r2SCAN meta-GGA run on Li2Ti4N5 (P-3m1), face: (0 1 6) finished: {016} Wulff area fraction = 33 %